Calculations on a surface O atom (bonded to Ga, and to Mo of the adsorbate; 0.2 Å above the adsorbate-free surface's top heavy atom) beside intact adsorbed MoO2Cl2 on adsorbate-free β-Ga$_2$O$_3$(010) (coverage 0.73 per nm²) with r2SCAN ΔSCF on r2SCAN+rVV10 geometries (remark: its lab check passed, but had no case like this; the surface is metastable, as it has a lower form; at best metastable, as a reacted form is lower) yield an O 1s core-level binding energy (CLBE, from the surface's pre-adsorption vacuum level, aligned to one measured peak) of 537.18 eV, an O 1s core-level shift with respect to the substrate line of 0.84 eV, an O 1s core-level shift excluding final-state screening, relative to the same line of the substrate of 1.26 eV and a ΔBE_final(O 1s) vs. substrate peak of -0.42 eV.
With PBEsol on r2SCAN geometries, we obtain for vacancy-mediated migration of Co in titanium disilicide in Cmcm (on Ti's site, paired with a vacancy of Ti, axes a < c < b, rich limits set by the pure elements or spontaneous vacancies, ignoring other compounds) (remark: the same calculation in r2SCAN missed its lab check; an upper bound; a lower path may be missing; diffusion in real samples may be far faster) a diffusion activation energy at the equilibrium vacancy concentration under Ti-rich conditions of 6.96 eV and a diffusion activation energy at the equilibrium vacancy concentration under Si-rich conditions of 4.95 eV.
With rev-vdW-DF2, we obtain for an ordered monolayer of the phosphonic acid C6H6F9O3P (R-PO(OH)2 → RPO3H* + ½ H2, R = 1H,1H,2H,2H-perfluorohexyl) on bare (111)-oriented gold surface (2.75 molecules per nm², 1 per cell) (remark: not checked against measurements; without the herringbone reconstruction) a grafting energy per molecule from the vapour onto the ungrafted surface (favourable when negative) of -0.79 eV, a SAM formation energy per area vs the unfunctionalized surface and gas-phase precursor (favorable when negative) of -2.2 eV/nm² and a work function of the bare surface of 5.48 eV.
Calculations on the reaction MoH2Cp2* + O* → MoH2(Cp)* + cyclo[CH(O)CHCHCHCH]* on Mo(110) precovered with 6.8 O per nm² (1.75 nm² cell) with harmonic transition-state theory on r2SCAN+rVV10//rev-vdW-DF2 (remark: the same calculation in rev-vdW-DF2 missed its lab check on clean surfaces' barriers; an adsorbate's ring lies on the surface, and has nearly left its metal; the barrier may be far too high, as the path may not begin at the reactant's lowest pose; the barrier may be too low, as DFT didn't follow the whole path; DFT didn't follow the whole path; may be too fast, as any rise to the separated fragments isn't counted) yield a log10 of the site-normalized forward rate constant in s⁻¹ at unit coverages, 200 °C of -6.9, a log10 of the site-normalized forward rate constant in s⁻¹ at unit coverages, 300 °C of -3.5 and a log10 of the site-normalized forward rate constant in s⁻¹ at unit coverages, 400 °C of -1.1.
With PBEsol, we obtain for the band of the Si-O stretch of O bonded to Hf and Si (one mode per cell) at the reacting site after the step O-H* + HfCp2Me2 → O-Hf(C5H5)2Me* + CH4 on α-cristobalite SiO$_2$(101) surface with 4.9 single silanol groups per nm² (1.6 nm² cell) (remark: the product may have lower forms) an average length of the bonds undergoing the stretching vibration of 1.611 angstrom.
Calculations on the reaction Ge-Ge + CH3OH → Ge-OCH3 + H-Ge of one molecule with one Ge-Ge bond in non-crystalline GeSe (at one 2.47 Å bond picked as typical, with the attacked Ge bonded to 2 Se and 2 Ge, and the leaving Ge to 2 Se and 2 Ge at angles of 91°, 102° and 151° to the bond) with r2SCAN on r2SCAN+rVV10 geometries (remark: not checked against measurements; a learned potential made the glass) yield a pre-reactive complex energy relative to the separated reactants (free molecule and empty glass) of -0.34 eV.
Calculations on rock salt AlN with As on 2.08% of the anion sites (stress-free, Al48N47As cell) with HSE06 on r2SCAN+rVV10 geometries (remark: the same calculation in r2SCAN+rVV10 missed its lab check) yield a ΔE relative to wurtzite of 356.8 meV per formula unit.
With r2SCAN, we obtain for Zr at the coincidence interface of Cu(111) with Ti(0001) (substituting on the most open Cu site, one solute atom per 0.66 nm², matched at 4:3 surface cells, rotated by 30°, Ti strained by -0.6% and -0.6%) (remark: not checked against measurements; an idealized interface, with no sites tried inside the Ti) a segregation energy ΔE$_{seg}$ from a bulk Cu substitutional site (negative if bound) of -0.12 eV.
Calculations on an ordered monolayer of the carboxylic acid C11H5F17O2 (R-COOH → RCOO* + ½ H2, R = 1H,1H,2H,2H-perfluorodecyl) on bare (111)-oriented palladium surface (2.54 molecules per nm², 1 per cell) with r2SCAN+rVV10 on rev-vdW-DF2 geometries (remark: this kind of calculation missed its lab check; r2SCAN+rVV10's magnetism here may be an artefact; such changes were mostly too negative; without spin, though the layer may be magnetic) yield a work function change upon coating of -0.38 eV.
With binary-encounter-Bethe (BEB) theory on G0W0 levels//ωB97X-D3(BJ), we obtain for gaseous SiCl2(OiPr) (name: dichloro(isopropoxo)silicon) (remark: not checked against measurements) a total ionization cross section at an incident electron energy of 10 eV of 0.128 Å², a total ionization cross section at an incident electron energy of 12 eV of 0.395 Å², a total ionization cross section at an incident electron energy of 15 eV of 2.33 Å², a total ionization cross section at an incident electron energy of 20 eV of 6.86 Å², a total ionization cross section at an incident electron energy of 30 eV of 13.4 Å² and a total ionization cross section at an incident electron energy of 50 eV of 18.7 Å².
Calculations on the Pt monomer on monolayer MoTe$_2$ with transition-state theory on HSE06//r2SCAN+rVV10 with r2SCAN+rVV10's prefactor (remark: the same calculation in r2SCAN+rVV10 missed its lab check on barriers) yield a hop frequency per pathway in the easiest direction at 25 °C of 27 s⁻¹, a hop frequency per pathway in the easiest direction at 100 °C of 4800 s⁻¹, a hop frequency per pathway in the easiest direction at 250 °C of 1.7e+06 s⁻¹ and a hop frequency per pathway in the easiest direction at 400 °C of 4.5e+07 s⁻¹.
Calculations on the aqueous cleavage of the Si-O bond of Si(CH3)3-OH (a cluster model of a low-k organosilicate) by acid hydrolysis with H3O⁺ (3 further explicit waters, etchant at 1 mol/L, direct path with no adduct) with ωB97M-V/C-PCM//B3LYP-D4 (remark: this method missed its lab check; a structure keeps a stray imaginary mode; probably too high, as the hydronium must stay beside the bond) yield a product-complex free energy at 25 °C, referenced to the free reactants of 26.6 kJ mol⁻¹.
With transition-state theory with Eckart tunneling on PW6B95-D3(BJ)//ωB97X-D3(BJ), we obtain for the gas-phase abstraction Rh(Me-amd)(CO)$_2$ + O → Rh(CH$_3$NC(CH$_2$)NCH$_3$)(CO)$_2$ + OH (Me-amd: N,N'-dimethylacetamidinate) (remark: not checked against measurements; overstated, as the saddle lies below the reactants) a log10 of the bimolecular rate constant in cm³/(molecule·s) at 100 °C (high-pressure limit) of -9.9, a log10 of the bimolecular rate constant in cm³/(molecule·s) at 200 °C (high-pressure limit) of -10.5, a log10 of the bimolecular rate constant in cm³/(molecule·s) at 300 °C (high-pressure limit) of -11.0 and a log10 of the bimolecular rate constant in cm³/(molecule·s) at 400 °C (high-pressure limit) of -11.3.
With ωB97M-V/SMD//B3LYP-D4 with no outer waters, we obtain for the [Mn(C$_4$H$_5$O$_6$)(H$_2$O)$_4$]⁺ cation in water (octahedral, sextet, ligand bound by 1 alcohol OH and 1 carboxyl O, protonated at alcohol O, carboxyl O and coordinated alcohol O; ligand, in any protonation state: L-tartrate) an ε$_{HOMO}$ of -9.396 eV, a lowest unoccupied molecular orbital (LUMO) energy (state may be diffuse) of 0.414 eV, a ΔE$_{solv}$ (continuum model) of -436.0 kJ mol⁻¹ and a dipole moment relative to the centre of mass of 19.41 D.
With HSE06 on r2SCAN+rVV10 geometries, we obtain for a freestanding (010)-oriented monoclinic Hf$_{0.5}$Zr$_{0.5}$O$_2$ (P21/c) thin film with a thickness of 6 cation layers (Hf and Zr in alternate planes, at +3% biaxial strain, bare) (remark: not checked against measurements; the k-mesh can miss a band edge) a mean IE of the two faces of 8.68 eV and an electron affinity E$_{vac}$ − E$_C$ (avg. of both sides) of 3.69 eV.
Calculations on scandium trialuminide in Pm$\bar{3}$m (L12 structure, under a constant hydrostatic tension of 2 GPa, in tension along [111], other stresses relaxed, stress and strain counted from the hydrostatic state) with r2SCAN yield a transverse strain ε$_⊥$ orthogonal to [1$\bar{1}$0] and the load under an applied tensile strain of 15% of -1.3 %, a transverse strain ε$_⊥$ orthogonal to [1$\bar{1}$0] and the load under an applied tensile strain of 17.5% of -1.4 %, a transverse strain ε$_⊥$ orthogonal to [1$\bar{1}$0] and the load under an applied tensile strain of 20% of -1.5 % and a transverse strain ε$_⊥$ orthogonal to [1$\bar{1}$0] and the load under an applied tensile strain of 22.5% of -1.6 %.